Simulation summary

| crystal | system | theory | result |
|---|---|---|---|
| gaseous MoF5(NiPr2) | name: (diisopropylamido)pentafluoromolybdenum | ωB97X-D3(BJ) | stockholder (Hirshfeld) charge on Mo 1.02 e; minimum Hirshfeld atomic charge q(F) -0.26 e; most positive Hirshfeld charge on a single F atom -0.21 e; HPA charge on N(iPr)₂ 0.14 e |
| gaseous MoCl5(hmds)⁻ | doublet, anion of: (bis(trimethylsilyl)amido)pentachloromolybdenum | ωB97X-D3(BJ) | stockholder (Hirshfeld) charge on Mo 0.67 e; minimum Hirshfeld atomic charge q(Cl) -0.30 e; most positive Hirshfeld charge on a single Cl atom -0.22 e; Hirshfeld charge on the bis(trimethylsilyl)amido ligand -0.34 e; spin population (Hirshfeld) of the molybdenum atom 0.85; lowest Hirshfeld spin population on a single Cl atom -0.01 |